Calculated properties

gas-phase dissociative ionization e⁻ + PH2Ph → PHPh + H⁺ + 2 e⁻; ωB97M-V//ωB97X-D3(BJ) (remark: not checked against measurements); thermochemical threshold energy at 0 K: 16.72 eV
gas-phase dissociative ionization e⁻ + nBuOH → CH3CH2CH2CHOH⁺ + H + 2 e⁻, parent molecule: 1-butanol; CCSD(T)//ωB97X-D3(BJ); thermochemical threshold energy at 0 K: 10.50 eV
amorphous In-Ga oxide (In:Ga = 1:2), O atom (neighbours Ga at 1.89 Å (which has 3 O), Ga at 1.93 Å (4 O), Ga at 2.09 Å (5 O), In at 2.35 Å (6 O); 3.69 Å from the defect) at an O vacancy holding one H (charge 0; as H on metal; the missing O was bonded to 2 Ga; nearest metals Ga at 1.6 Å, Ga at 1.9 Å, Ga at 2.6 Å, In at 3.2 Å and Ga at 3.5 Å); HSE06 on r2SCAN geometries (remark: a learned potential made the glass; it may ionize in a larger cell; this form is never the stable one in HSE06); net s spin on the atom (in its PAW sphere): 0.007 electrons; net p spin on the atom (in its PAW sphere): 0.049 electrons
4-layer MoS$_2$ system with the bottom-to-top layer order AbA, CaC, AbA, BcB, registry given bottom first, anions in caps; rev-vdW-DF2 (remark: not checked against measurements); lattice constant (fixed at the lone layer's): 3.163 Å; interlayer binding energy (per interface): 22.65 meV/Å²; electrostatic potential step (vacuum above minus below): -63.1 mV; out-of-plane 2D polarization (positive upward): -0.559 pC/m
ruthenium aluminide (space group Pm$\bar{3}$m), isolated [100] wire in vacuum, 1.84 nm in diameter,, 60-atom Al$_{30}$Ru$_{30}$ repeat unit; r2SCAN (remark: this method missed its lab check on elements' work functions; magnetic here, unlike the bulk, perhaps spuriously); work function: 4.35 eV
clean Au(111) single-crystal surface, ordered monolayer of the thiol C8H18S (R-SH → RS* + ½ H2, R = octyl), molecules packed at 3.92 per nm², 2 to a cell; rev-vdW-DF2 (remark: this kind of calculation missed its lab check; without the metal adatoms that real thiolates bind; such tilts were far too large; without the herringbone reconstruction); mean tilt of the tails from the surface normal: 44 degrees
missing O atom with F added, near the boundary of amorphous HfO$_2$ on amorphous In$_2$O$_3$, z = 6.5 Å into amorphous In$_2$O$_3$, with z = 0 at interface 1; r2SCAN (remark: one site in one model; a lower structure may be missing; not checked against measurements); binding energy (positive if bound) relative to a free F atom (Fermi level at the VBM of amorphous In2O3): 4.27 eV; binding energy (positive if bound) relative to a free F atom (Fermi level at mid-gap of amorphous In2O3): 4.84 eV; binding energy (positive if bound) relative to a free F atom (Fermi level at the CBM of amorphous In2O3): 5.40 eV
AuLu$_2$ (space group Pnma), geometry optimized at the r²SCAN level, axis convention b < a < c; r2SCAN + Boltzmann transport with a constant mean free path (remark: not checked against measurements); transverse orbital magnetoresistance Δρ/ρ (averaged over three axes, with field times mean free path at 100 T nm): 3.4 %; transverse orbital magnetoresistance Δρ/ρ (averaged over three axes, with field times mean free path at 1000 T nm): 71 %; longitudinal orbital magnetoresistance Δρ/ρ (averaged over three axes, with field times mean free path at 100 T nm): 1.8 %; longitudinal orbital magnetoresistance Δρ/ρ (averaged over three axes, with field times mean free path at 1000 T nm): 26 %
[VO$_2$(H$_2$O)$_4$]+ in water, distorted octahedral, S = 0; B3LYP-D4/C-PCM with no outer waters; highest harmonic wavenumber: 3829 cm-1
beryllium-doped wurtzite ZnO (25% of cation sites), stress-free, Zn$_{36}$Be$_{12}$O$_{48}$ SQS supercell, one configuration; r2SCAN+rVV10 (remark: not checked against measurements); static permittivity perpendicular to c (at fixed strain): 8.55; static permittivity along c (at fixed strain): 9.70
gas-phase dissociation AlCpH2 → AlCpH + H; PBE0-D3(BJ)//ωB97X-D3(BJ) (remark: not checked against measurements); bond dissociation energy at 0 K: 3.15 eV
non-crystalline SiC hydrogenated to 42 at.% H (cell formula Si$_{40}$C$_{44}$H$_{60}$), reaction Si-C + NH3 → Si-NH2 + H-C of one molecule with one Si-C bond, at one 1.9 Å bond picked as typical, with the attacked Si bonded to 4 C, and the leaving C to 2 H and 2 Si at angles of 106°, 108° and 109° to the bond, in the product; r2SCAN+rVV10 (remark: the glass is a bond-switching model); Bader charge of the attacked Si: 2.80 e; Bader charge of the leaving C: -0.67 e; Bader charge of the molecule's N: -1.58 e; Bader charge of the transferred H: -0.01 e
Ru(cyclo[C(CH(CH3)2)CHCHC(CH2)CHCH])(tmm) adsorbed on Ru(0001), tmm: trimethylenemethane; rev-vdW-DF2; net Bader charge on the adsorbate: -1.01 e; work function change on adsorption (one adsorbate per 1.59 nm²): -1.34 eV; highest harmonic wavenumber of the adsorbate: 3033 cm-1
bare Co(0001), C atom (bonded to H and 2 O) of intact adsorbed HCOOH, coverage 1.19 per nm²; RPBE ΔSCF on r2SCAN+rVV10 geometries; core-level C 1s binding energy (from the Fermi level, calibrated to one measured line): 287.23 eV
W(110) with 3.5 Br/nm² on the terrace, etch step *WBr2 + *Br → WBr3(g) (the W is an adatom, and takes Br from the terrace), 1.13 nm^2 surface supercell; rev-vdW-DF2//r2SCAN+rVV10 (remark: not checked against measurements; the open-shell product is less sure); overall barrier (largest rise from any state to a later one, desorption included): 6.83 eV
(0001)-oriented wurtzite-type GaN between Re(0001) electrodes at zero bias, 8 cation planes thick, hcp Re strained to fit the film, abrupt single-domain model; r2SCAN+rVV10 (remark: not checked against measurements); out-of-plane zero-field polarization of the structure in the film's middle (counted from the layered hexagonal structure): 136.0 μC/cm²; electric displacement field in the film's middle: 138.6 μC/cm²; out-of-plane strain in the film's middle (relative to the bulk at the same in-plane lattice): 0.0 %; mean out-of-plane polar cation-anion offset in the bulk: 0.64 Å